Simulation summary

amorphous 1:3:6 indium-gallium-zinc oxide, Zn atom (bonded to 4 O; 3.63 Å from the defect) at interstitial H (charge -1; as H on metal; nearest metals Ga at 1.6 Å, In at 2.4 Å, Zn at 2.9 Å, Ga at 2.9 Å and Ga at 3.0 Å) | HSE06 on r²SCAN geometries (remark: such values missed their lab check; a learned potential made the glass; usually not the lowest form at this charge) | C_Q (e²qQ/h) of ⁶⁷Zn -17.9 MHz
low-density a-InGaZnO4 (ρ = 4.75 g/cm³), Zn atom (bonded to 4 O at 1.89 to 2.08 Å), quenched structure 3, no defects | HSE06 on r²SCAN geometries (remark: such values missed their lab check; a learned potential made the glass; the sign means little, as η is near 1) | C_Q (e²qQ/h) of ⁶⁷Zn -22.2 MHz
amorphous 1:3:2 indium-gallium-zinc oxide, Zn atom (bonded to 4 O at 1.92 to 2.06 Å), quenched structure 4, no defects | r²SCAN (remark: such values missed their lab check; a learned potential made the glass) | C_Q (e²qQ/h) of ⁶⁷Zn 10.9 MHz | EFG tensor asymmetry 0.28
amorphous 1:1:4 indium-gallium-zinc oxide, Zn atom (bonded to 4 O at 1.97 to 2.09 Å), quenched structure 1, no defects | r²SCAN (remark: such values missed their lab check; a learned potential made the glass; the sign means little, as η is near 1) | C_Q (e²qQ/h) of ⁶⁷Zn -10.6 MHz | EFG tensor asymmetry 0.96
amorphous indium-zinc oxide (1:3 In:Zn), Zn atom (neighbours O at 1.82, 1.84 and 1.96 Å; nearest metal Zn at 2.68 Å; 2.73 Å from the defect) at an O vacancy (charge +2; the missing O was bonded to 1 In and 3 Zn; nearest metals In at 2.1 Å, Zn at 2.3 Å, Zn at 2.7 Å, Zn at 3.1 Å and Zn at 3.2 Å) | r²SCAN (remark: such values missed their lab check; a learned potential made the glass) | C_Q (e²qQ/h) of ⁶⁷Zn 56.0 MHz | EFG tensor asymmetry 0.59
amorphous In-Ga-Zn oxide (In:Ga:Zn = 1:1:2), Zn atom (bonded to 4 O at 1.92 to 2.05 Å), defect-free, quenched sample 6 | r²SCAN with semicore states (remark: such values missed their lab check; a learned potential made the glass) | C_Q (e²qQ/h) of ⁶⁷Zn -22.5 MHz
amorphous 5:1:6 indium-gallium-zinc oxide, Zn atom (bonded to 4 O at 1.90 to 2.06 Å) (the lower in coupling of 2 such), quenched structure 2, no defects | HSE06 on r²SCAN geometries (remark: such values missed their lab check; a learned potential made the glass) | C_Q (e²qQ/h) of ⁶⁷Zn -14.7 MHz
amorphous gallium-zinc oxide (1:2 Ga:Zn), Zn atom (bonded to 5 O; 2.57 Å from the defect) at interstitial H (charge -1; as a hydroxyl; nearest metals Ga at 2.4 Å, Zn at 2.5 Å, Zn at 2.5 Å, Zn at 2.6 Å and Zn at 3.0 Å) | LAK on r²SCAN geometries (remark: such values missed their lab check; a learned potential made the glass; it may ionize in a larger cell; metals trap two of the electrons, and in HSE06 such forms are almost never as stable as charge +1) | C_Q (e²qQ/h) of ⁶⁷Zn 24.2 MHz
amorphous gallium-zinc oxide (1:5 Ga:Zn), Zn atom (bonded to 5 O; to 4 O without the defect; 3.96 Å from the defect) at an O vacancy holding two H (charge 0; as two H on metals; the missing O was bonded to 2 Ga and 1 Zn; nearest metals Ga at 1.7 Å, Zn at 1.9 Å, Ga at 2.9 Å, Zn at 3.4 Å and Zn at 3.6 Å) | r²SCAN (remark: such values missed their lab check; a learned potential made the glass; includes a lasting rearrangement of the glass) | C_Q (e²qQ/h) of ⁶⁷Zn 13.2 MHz | EFG tensor asymmetry 0.56